First-principles data

Sr$_4$Mg$_3$ (101) surface (I4/mmm, #139), 8.1 Å film by LDA → specific surface energy 0.57 J m-2
Ni$_5$As (110) surface (C2/m, #12), 8.1 Å film by PBEsol → electron work function 5.04 eV
Hg3Zn5S6Se2 (P3m1), neutral Hg vacancy (site 1 of 3), 48-atom cell by r2SCAN → mean radial displacement of the defect's first coordination shell (positive outward) -0.243 Å, largest displacement of a host atom 0.268 Å
Zr$_2$PdSi$_2$ (Immm, #71) by r2SCAN → density of states N(E) averaged over approximately E$_F$ ± 0.4 eV 0.560 states/eV per atom
iron trigallide (P4$_2$/mnm, #136), Bi substitutional on Fe (BiFe), 1 in 8 by r2SCAN → ⟨d⟩ from the doped site to its 9 NNs 3.094 Å, ΔV/V (per-atom volumes) 8.277 %
Ti$_{12}$NiAl$_3$ (P4/mmm, #123) by HSE06 → density of states N(E) averaged over approximately E$_F$ ± 0.4 eV 0.849 states/eV per atom
LaZn$_2$GaGe (010) surface (Imm2, #44), 4.3 Å film by HSE06 (remark: doubtful: it includes the strain energy of another functional's geometry) → specific surface energy 1.00 J m-2
Cu$_2$ZnAl$_2$ (100) surface (Pmmn, #59), 4.1 Å film by r2SCAN → electron work function 4.47 eV